Calculated properties

DFT-HSE06 predicts that Ta_S defect in a free-standing 2H-MoS2 monolayer has a stable defect charge q (EF = midgap) of 1 e, a q_max (stable charge states) of 1 e and a most negative thermodynamically stable charge of 0.00 e.

LAK on r²SCAN geometries predicts that an O atom (neighbours Zn at 1.86 Å (which has 4 O), Zn at 1.95 Å (4 O), In at 2.02 Å (5 O); 2.81 Å from the defect) at an O vacancy holding one H (charge -1; as H on metal; the missing O was bonded to 1 Ga and 3 Zn; nearest metals Zn at 1.7 Å, Ga at 2.1 Å, Zn at 2.5 Å, Zn at 2.8 Å and In at 2.8 Å) in a-InGaZnO (In:Ga:Zn = 2:1:2) (remark: such values missed their lab check; a learned potential made the glass; it may ionize in a larger cell; metals trap two of the electrons, and in HSE06 such forms are almost never as stable as charge +1; the sign means little, as η is near 1) has a ¹⁷O quadrupolar coupling constant C_Q of 3.14 MHz and an electric-field-gradient (EFG) asymmetry η of 0.95.

PBEsol ΔSCF on r²SCAN+rVV10 geometries gives a C atom (in C9H17N2Zr; bonded to 3 H and N; one of 4 alike) of reacted ZrCp(NMe2)3 (split into C9H17N2Zr (on Ir) and C2H6N (on Ir)) on bare Ir(111) (coverage 0.98 per nm²) (remark: not checked against measurements; other products may be lower) a C 1s binding energy plus the adsorbate-free surface's work function, minus the 1s binding energy of C bonded to 3 H and N in gas-phase ZrCp(NMe2)3 of -0.04 eV.

RPBE//rev-vdW-DF2 gives Si3H8 on CoSi(100) with mixed Co/Si termination and an iPr-dad precoverage of 0.6 per nm² (1.56 nm² cell, iPr-dad: 1,4-diisopropyl-1,4-diazabutadiene) (remark: the same calculation in rev-vdW-DF2 missed its lab check on clean surfaces; an adsorbate has partly split; an adsorbed state may be short-lived; it may split as it lands) an adsorption energy, with more negative values meaning stronger binding of -1.84 eV.

r²SCAN on HSE06 geometries gives a complex of a B-on-Si substitution and the Na interstitial (B_Si–Na_i) in alpha-quartz SiO2 (#154) (charge -1, spin 1/2, about C1 symmetry, nucleus: O with 2 Si at 1.60 to 1.72 Å and 1 Na at 2.16 Å, 1.72 Å from the atom with the most spin) (remark: this charge is never the stable one; in a test radical the isotropic part was over 25% off the all-electron value) a Fermi contact hyperfine coupling a_iso of ¹⁷O of -18.6 MHz and an anisotropic ¹⁷O hyperfine coupling constant b (A∥ = a + 2b) of -1.20 MHz.

DFT-r2SCAN predicts that a complex of the O interstitial and a Nb vacancy (O_i–V_Nb) in NbSi2 (#180) (remark: not checked against measurements) has a formation energy relative to the most stable O site in the extreme Nb-rich limit, where a native defect has zero formation energy of 3.57 eV, a formation energy relative to the most stable O site in the extreme Si-rich limit, where a native defect has zero formation energy of 0.00 eV and a formation energy above that of the most favorable O site, for chemical potentials at the middle of their allowed range of 0.88 eV.

r²SCAN on r²SCAN+rVV10 geometries predicts that a surface N atom (bonded to Al, and to Ta of the adsorbate; accepting 2 H bonds from N; level with the adsorbate-free surface's top heavy atom) beside the adsorbed product of the step N-H* + N-Ta(NH2)4* → (N)2Ta(NH2)3* + NH3 (earlier: TaCl5 binds at N-H and loses Cl as HCl, then NH3 replaces the grafted group's Cl with NH2, releasing HCl (four times)) on AlN(10-10) with one NH2 on each surface Al atom and one H on each surface N atom (1.08 nm⁻² coverage) (remark: one NH2 had gained or lost an atom beforehand, which the equation doesn't show; the product may have lower forms) has a ground-state Bader charge of N of -1.64 e and a q_Bader(N) with the core hole (hole charge included) of -1.31 e.

r²SCAN+rVV10 with HSE06 band edges gives a Cd-on-Zn substitution (CdZn) in zincblende ZnTe (using elemental reference phases for the atomic chemical potentials) (remark: not checked against measurements) a defect formation energy with EF halfway between the VBM and CBM of 0.14 eV and a q minimizing the formation energy E_f(q) at EF = Eg/2 above the VBM of 0.00 e.